Simulation summary

Q: What does DFT-PBEsol give for β-BeO ((001) biaxial strain, ε = -0.5%) (remark: without LO-TO splitting)?
A: The top optical phonon is 969 cm-1.
In experiments on unstrained BeO (bromellite, P63mc), the highest zone-centre phonon is 1097 cm⁻¹ (Raman).

Task: estimate the DFT-PBEsol result for Al3 Co1 Hf3 Pt2 (P-62m, no. 189).
Answer: lowest optical phonon at the zone centre (negative if imaginary) 99.50 cm⁻¹